Computed values

formula & space group & theory & net spin moment [μB/atom] \\
\hline
Pa2U2Se7 & Imm2 & r²SCAN & 0.00 \\
RbCuZnF6 & Imma & r²SCAN & 0.00 \\
Cu2MnSiSe4 & I-42m & r²SCAN & 0.00 \\
VIr2Pd & Amm2 & r²SCAN & 0.03 \\
CsCoF6 & C2/m & r²SCAN+U & 0.00 \\
V3AlC & Pnma & r²SCAN & 0.00 \\
Na2MnV2S6 & C2/m & r²SCAN & 0.64 \\
Fe2PdBr8 & C2/m & r²SCAN+U+rVV10 & 0.00 \\
La3Fe2N6 & I4/mmm & r²SCAN & 0.00 \\
Sr4Y2Cu4Fe2O15 & Fmmm & r²SCAN+U & 0.00 \\
Rb2USb3O12 & R-3m & r²SCAN & 0.06 \\
ThPu4H10 & I4/mmm & r²SCAN & 0.00 \\
KBaGdWO6 & F-43m & r²SCAN & 0.70 \\
V3CoNi4 & I4/mmm & r²SCAN & 0.28 \\
Ba5MgAu2 & I4/mcm & r²SCAN & 0.01 \\
MnCoZn & P3m1 & r²SCAN & 1.72 \\
Tl3Ce2PaS6 & C2/m & r²SCAN+rVV10 & 0.33 \\
Mn2NbAl & P4/mmm & r²SCAN & 1.08 \\
UNiC2 & P4/nmm & r²SCAN & 0.46 \\
RbGeVBr6 & P312 & r²SCAN+U+rVV10 & 0.22 \\
La3Zn2In & P4/mmm & r²SCAN & 0.04 \\
Mn2RhS4 & C2/m & r²SCAN & 0.00 \\
Fe2IrGe & F-43m & r²SCAN & 1.40 \\
NaBaNpBr6 & P-31c & r²SCAN+U & 0.44 \\
K3CeSb2O6 & P-3m1 & r²SCAN+U & 0.08 \\
Ce3Rh2Ge2 & Pbcm & r²SCAN & 0.00 \\
CuMnTeO6 & P42nm & r²SCAN+U & 0.22 \\
NpF4 & C2/c & r²SCAN & 0.00 \\
In2USnBr8 & P-1 & r²SCAN+U & 0.17 \\
TiFeZn & I4mm & r²SCAN & 0.34 \\
Fr2RbNbF6 & Fm-3m & r²SCAN & 0.00 \\
YAu2(SO4)4 & C2/m & r²SCAN & 0.04 \\